{"formula": "Si dangling bond (backed by two Si and one O) with added OH near the interface of HfO2/SiO2 on Si(001)", "case": "0.5 Å into the Si from interface 4, the lower (001) face of Si against SiO2", "xc": "HSE06", "remark": "one site in one model; the site was built around H, so may be tight; a lower structure may be missing; not checked against measurements", "passivation reaction energy (negative if exothermic) exchanging atoms with O2 molecules and H2 molecules (Fermi level at mid-gap of Si) [eV]": -4.78, "passivation reaction energy (negative if exothermic) from H2O, releasing 1/2 H2 (Fermi level at mid-gap of Si) [eV]": -2.17}
{"formula": "a Ge dangling bond (backed by two O and one Ge) with added OH near the interface of GeO2 on Ge(001) (model 2)", "case": "1.2 Å into the amorphous GeO2 from interface 1", "xc": "HISS", "remark": "one site in one model; the site was built around H, so may be tight; a lower structure may be missing; not checked against measurements", "passivation reaction energy (negative if exothermic) exchanging atoms with O2 molecules and H2 molecules (Fermi level at mid-gap of Ge) [eV]": -3.83, "passivation reaction energy (negative if exothermic) from H2O, releasing 1/2 H2 (Fermi level at mid-gap of Ge) [eV]": -1.07}
{"formula": "Si dangling bond (backed by two C and one N) with added OH near the interface of nitrided SiO2 on 4H-SiC(11-20)", "case": "0.7 Å into the 4H-SiC from interface 1", "xc": "HSE06", "remark": "one site in one model; the site was built around H, so may be tight; a lower structure may be missing; its depth differs with its charge; not checked against measurements", "passivation reaction energy (negative if exothermic) exchanging atoms with O2 molecules and H2 molecules (Fermi level at mid-gap of 4H-SiC) [eV]": -5.11, "passivation reaction energy (negative if exothermic) from H2O, releasing 1/2 H2 (Fermi level at mid-gap of 4H-SiC) [eV]": -2.49}
{"formula": "a Si dangling bond (backed by two N and one O) with added OH near the interface of Si2N2O on Si(001)", "case": "3.4 Å into the amorphous Si2N2O from interface 2", "xc": "r2SCAN", "remark": "one site in one model; the site was built around H, so may be tight; a lower structure may be missing; the passivant also bonds to other atoms; not checked against measurements", "passivation reaction energy (negative if exothermic) exchanging atoms with O2 molecules and H2 molecules (Fermi level at mid-gap of Si) [eV]": -3.38, "passivation reaction energy (negative if exothermic) from H2O, releasing 1/2 H2 (Fermi level at mid-gap of Si) [eV]": -0.90}